Simulation summary

A substitutional Li impurity (Li_Ge) in Ge (net charge -3, off-centre Li in the optimised geometry, akin to an interstitial with an adjacent vacancy) was studied in GGA-PBEsol (remark: rough, as its electronic state depends on the k-points; the host's gap nearly or wholly closes in this functional; rough, as a distortion around the defect is nearly unstable; the force constants are rough; sensitive to a small gap between the defect's levels), where its Li–Ge stretching force constant for the 3 nearest Ge atoms among the neighbors of Li and of its initial site equals 2.1 eV/Å², its radial force constant for the 4th to 6th shortest Li–Ge contacts (counting Ge atoms neighbouring Li or its unrelaxed site) equals 1.7 eV/Å², its radial force constant for the 7th to 8th shortest Li–Ge contacts (counting Ge atoms neighbouring Li or its unrelaxed site) equals 0.5 eV/Å², its Li–Ge stretching force constant for the 9th nearest Ge among the neighbors of Li and of its initial site equals 0.2 eV/Å² and its radial force constant for the 10th to 12th shortest Li–Ge contacts (counting Ge atoms neighbouring Li or its unrelaxed site) equals 0.0 eV/Å².